{"formula": "chalcopyrite ZnSiAs2", "case": "p-type transport", "xc": "HSE06 + spin-orbit coupling", "S at carrier concentration 1e+18 cm⁻³ and T = 900 K [uV/K]": 634, "S at carrier concentration 1e+19 cm⁻³ and T = 900 K [uV/K]": 438, "S at carrier concentration 1e+20 cm⁻³ and T = 900 K [uV/K]": 254, "S at carrier concentration 1e+21 cm⁻³ and T = 900 K [uV/K]": 114}
{"formula": "Y2WO6", "sg": "P2/c", "case": "O 1s core level, reference: IrO2, in space group 136", "xc": "r2SCAN", "EB referred to the valence-band maximum (VBM) [eV]": 527.75, "XPS chemical shift [eV]": -2.25, "initial-state core-level shift [eV]": -3.70, "relaxation contribution to the binding energy shift [eV]": 1.45}
{"formula": "trigonal Ca1 F6 Sn1 Zn1", "sg": "P312, No. 149", "xc": "r2SCAN", "mean optical dielectric constant": 2.68}
{"formula": "tetragonal Br1 C2 N2 Ni1 Rb1", "sg": "I4/mmm, No. 139", "xc": "HSE06", "electronic part of the relative permittivity (εel)": 3.03, "refr. index": 1.74, "Δn": 0.032, "normal-incidence reflectivity from ε∞": 0.073, "electronic polarizability [Å³ per formula unit]": 13.8}
{"formula": "B11 TiAu", "sg": "P4/nmm", "case": "at 300 K", "xc": "r2SCAN", "remark": "metallic, and in good metals electrons carry most of the heat; the lattice part leaves out scattering by electrons, so may be too high", "carrier thermal conductivity at 300 K according to the Wiedemann–Franz law [W/(m·K)]": 46, "κL [W/(m·K)]": 11, "κ_lat without phonon-isotope scattering [W/(m·K)]": 11, "κL at 100 nm grain size [W/(m·K)]": 6.5, "lattice heat diffusivity [mm²/s]": 4.8, "volumetric heat capacity at constant volume [MJ/(m³ K)]": 2.32, "heat-capacity-weighted phonon–phonon linewidth in per cent of frequency": 0.78}
{"formula": "orthorhombic Ca3 O7 Sn2", "sg": "Cmc21, No. 36", "case": "T = 300 K", "xc": "r2SCAN", "phonon frequency below which 50% of the heat is carried for a grain size of 100 nm [cm^-1]": 81, "phonon frequency below which 90% of the heat is carried for a grain size of 100 nm [cm^-1]": 278}
{"formula": "orthorhombic P3 Zn1", "sg": "Pmmn, No. 59", "case": "T = 600 K", "xc": "r2SCAN", "third-order force as a percentage of the second-order force for classical thermal displacements": 23, "four-phonon percentage of the total scattering rate of heat-carrying phonons": 10, "100 × κC/(κP + κC)": 3}
{"formula": "half-Heusler HoPdBi", "xc": "HSE06", "Seebeck coefficient α at 300 K without doping [uV/K]": -26, "Seebeck coefficient α at 600 K without doping [uV/K]": 52, "Seebeck coefficient α at 900 K without doping [uV/K]": 34}